First-principles data

At the r2SCAN+rVV10 level, Cr2 Cs2 Se6 U1 [C2/m, monoclinic] shows an occupation n_5p per Cs atom of 6.0, a centroid of the occupied Cs 5p PDOS (E_VBM = 0) of -9.42 eV, an occupation n_3d per Cr atom of 4.7, a centroid of the occupied Cr 3d PDOS (E_VBM = 0) of -2.38 eV, an occupation n_6d per U atom of 2.4 and an occupation n_5f per U atom of 2.9. At the r2SCAN level, Mn3 P2 Pd1 [Pmc2₁, orthorhombic] shows an occupation n_3d per Mn atom of 5.6, a centroid of the occupied Mn 3d PDOS (EF = 0) of -3.32 eV, an occupation n_4d per Pd atom of 9.2, a centroid of the occupied Pd 4d PDOS (EF = 0) of -4.13 eV, an occupation n_3p per P atom of 4.1 and a centroid of the occupied P 3p PDOS (EF = 0) of -4.76 eV.